Task: estimate the HISS result for an N-Ga3 dangling bond near the polar GaN/Si3N4 interfaces (0.8 Å into the GaN from interface 2, the N face, (000-1), of GaN against Si3N4, total charge +1, reaction: N-H + H on an anion → bare N + H2) (remark: one path at one site in one model; the end is hardly a minimum; a lower spin state wasn't relaxed; not checked against measurements).
Answer: final-state energy relative to the isolated neutral dangling bond, gas-phase H2 and a hole at the GaN VBM -0.46 eV